Simulation summary

| formula | space group | system | method | net magnetic moment μ [μB/atom] |
|---|---|---|---|---|
| Co4 Pd1 | C2/m | - | DFT-r2SCAN | 1.56 |
| Fe1 Hf1 Ir6 | Fm$\bar{3}$m | on the lattice of HfTaIr6 | MS1 | 0.44 |
| Mg2 Mn1 N3 | P$\bar{1}$ | - | DFT-PBEsol | 0.00 |
| Cr2 N4 Ti1 Zr1 | C2/m | spins up-up-down | DFT (LDA) | 0.07 |